formula & space group & case & method & remark & result & lab value \\
\hline
V$_{3}$Se & I-42m, tetragonal & uniaxially strained by +1.5% along [001] & HSE06 hybrid DFT & - & DOS within ~0.4 eV of E$_{F}$ 0.541 states/eV per atom & - \\
CsRbCd2SbAs & Imm2 & - & DFT (PBEsol) & - & DOS within ~0.4 eV of E$_{F}$ 0.095 states/eV per atom & - \\
Co$_{3}$AsO$_{8}$ & R-3m, rhombohedral & - & DFT (PBEsol) & - & DOS within ~0.4 eV of E$_{F}$ 0.694 states/eV per atom; spin polarization near E$_{F}$ -60.89 %; largest local magnetic moment (spin contribution) 0.497 μ_B & - \\
Ti2Co4CuAg & P4/mmm & at 10 GPa & DFT (PBEsol) & - & DOS within ~0.4 eV of E$_{F}$ 0.733 states/eV per atom; spin polarization near E$_{F}$ -53.78 %; largest local magnetic moment (spin contribution) 0.611 μ_B & - \\
PdNbSi & Pnma, orthorhombic & - & HISS & - & DOS within ~0.4 eV of E$_{F}$ 0.395 states/eV per atom & - \\
NbW2S8 & P-3m1 & - & rev-vdW-DF2 & - & DOS within ~0.4 eV of E$_{F}$ 0.369 states/eV per atom & - \\
PdFe5B2 & Immm & spins ferromagnetic & HSE06 hybrid DFT & - & DOS within ~0.4 eV of E$_{F}$ 0.339 states/eV per atom; spin polarization near E$_{F}$ -30.01 %; largest local magnetic moment (spin contribution) 3.040 μ_B & - \\
Al6 Hf1 Sn4 Ti1 & I-42m & on the lattice of HfTiGa4Al6 & r2SCAN meta-GGA & - & DOS within ~0.4 eV of E$_{F}$ 0.358 states/eV per atom & - \\
Ga$_{4}$Pt$_{6}$CaSr & P6/mmm, hexagonal & - & r2SCAN-L & doubtful & DOS within ~0.4 eV of E$_{F}$ 0.248 states/eV per atom & - \\
Sn$_{2}$GaIn$_{2}$Mg & Ibam, orthorhombic & - & r2SCAN meta-GGA & doubtful & DOS within ~0.4 eV of E$_{F}$ 0.342 states/eV per atom & - \\
PuOs2 & P63/mmc & - & TASK & doubtful & DOS within ~0.4 eV of E$_{F}$ 1.491 states/eV per atom; spin polarization near E$_{F}$ 49.91 %; largest local magnetic moment (spin contribution) 5.201 μ_B & - \\
NiCo$_{10}$Fe & Pmm2, orthorhombic & pressurized to 5 GPa & DFT (PBEsol) & - & DOS within ~0.4 eV of E$_{F}$ 1.056 states/eV per atom; spin polarization near E$_{F}$ -36.81 %; largest local magnetic moment (spin contribution) 2.363 μ_B & - \\
NbHfF$_{6}$ & I4/mmm, tetragonal & - & DFT-LDA & - & DOS within ~0.4 eV of E$_{F}$ 0.870 states/eV per atom & - \\
W$_{6}$Ti$_{7}$ & R-3m, rhombohedral & - & DFT (PBEsol) & - & DOS within ~0.4 eV of E$_{F}$ 1.117 states/eV per atom & - \\
Bi$_{3}$Ca$_{7}$O$_{2}$ & I4/mmm, tetragonal & cell parameters taken from Sr$_{7}$Bi$_{3}$O$_{2}$ & TM & - & DOS within ~0.4 eV of E$_{F}$ 0.498 states/eV per atom & - \\
SnPt3Se8 & P-3m1 & - & HSE06+D3(BJ) & - & DOS within ~0.4 eV of E$_{F}$ 0.072 states/eV per atom & - \\
PuFe2Si2 & I4/mmm & - & r2SCAN meta-GGA & not the ground state; doubtful: it relaxed to a cell whose proportions differ from the given one's by over 8% & DOS within ~0.4 eV of E$_{F}$ 0.954 states/eV per atom; spin polarization near E$_{F}$ -11.40 %; largest local magnetic moment (spin contribution) 4.760 μ_B & - \\
CuTa$_{6}$C$_{3}$S$_{6}$ & C2/m, monoclinic & - & DFT (PBEsol) & - & DOS within ~0.4 eV of E$_{F}$ 0.267 states/eV per atom & - \\
Bi$_{2}$Cu$_{4}$CoPt$_{5}$ & Cm, monoclinic & - & DFT (PBEsol) & - & DOS within ~0.4 eV of E$_{F}$ 0.628 states/eV per atom; spin polarization near E$_{F}$ -36.31 %; largest local magnetic moment (spin contribution) 1.736 μ_B & - \\
Sr2NiO3F & P4/nmm & - & DFT (PBEsol) & - & DOS within ~0.4 eV of E$_{F}$ 0.315 states/eV per atom; spin polarization near E$_{F}$ 20.00 %; polycrystalline shear modulus in the Voigt-Reuss-Hill approximation 54.19 GPa; E$_{VRH}$ 140.3 GPa; elastic constant C$_{11}$ 200.1 GPa; elastic constant C$_{12}$ 80.77 GPa & - \\
UAs2 & Pnma & - & HSE06 hybrid DFT & - & DOS within ~0.4 eV of E$_{F}$ 0.125 states/eV per atom; spin polarization near E$_{F}$ 36.77 %; largest local magnetic moment (spin contribution) 1.896 μ_B & UAs2 (P4/nmm): ordered moment 1.6 μB (for U, 4.2 K) \\
ZrScCu2Si2 & P21/m & - & SG4 & - & DOS within ~0.4 eV of E$_{F}$ 0.470 states/eV per atom & - \\
Sn$_{8}$AuPt$_{3}$ & R-3, rhombohedral & - & revTPSS & - & DOS within ~0.4 eV of E$_{F}$ 0.492 states/eV per atom & - \\
Co$_{6}$HfGe$_{6}$ & P6/mmm, hexagonal & - & optB86b-vdW & - & DOS within ~0.4 eV of E$_{F}$ 0.686 states/eV per atom & - \\
CrCa$_{2}$P$_{3}$ & P-1, triclinic & -3% (001) biaxial strain & DFT-LDA & - & DOS within ~0.4 eV of E$_{F}$ 0.461 states/eV per atom & - \\
In$_{2}$Ag$_{6}$Cu$_{3}$ & C2/m, monoclinic & cell parameters taken from Au$_{3}$Ag$_{6}$In$_{2}$ & MS1 & - & DOS within ~0.4 eV of E$_{F}$ 0.296 states/eV per atom & - \\
Cu$_{3}$PtY$_{2}$La$_{2}$ & Cm, monoclinic & - & DFT (PBEsol) & - & DOS within ~0.4 eV of E$_{F}$ 0.864 states/eV per atom; configurational energy relative to the ordered Pmm2 structure containing 75% unlike pairs -4.145 meV/atom & - \\
ZnIr$_{2}$Fe & R-3m, rhombohedral & noncoplanar tetrahedral spin state & r2SCAN meta-GGA & doubtful & DOS within ~0.4 eV of E$_{F}$ 0.615 states/eV per atom; energy difference E − E(ferromagnetic start) 100.9 meV per Fe atom & - \\
Co$_{4}$Ba$_{4}$SiGe$_{3}$ & I4mm, tetragonal & (001) plane strained biaxially by +1%, remaining dimensions unchanged & N12 & - & DOS within ~0.4 eV of E$_{F}$ 0.837 states/eV per atom; strain energy 1.709 meV/atom; mean biaxial stress (tension positive) 0.970 GPa & - \\
NiCu$_{3}$Ru$_{2}$W$_{2}$ & Cm, monoclinic & - & HSE06 hybrid DFT & - & DOS within ~0.4 eV of E$_{F}$ 0.511 states/eV per atom & - \\
MgCu5S5Se & P3m1 & +1.5% biaxial strain in the (0001) plane & r2SCAN+D4 & - & DOS within ~0.4 eV of E$_{F}$ 0.683 states/eV per atom & - \\
filled skutterudite Os$_{4}$CaSb$_{12}$ & - & - & DFT (PBEsol) & doubtful: the average over energy may be far from the value at the Fermi level itself, and can even change the other way & DOS within ~0.4 eV of E$_{F}$ 0.690 states/eV per atom & - \\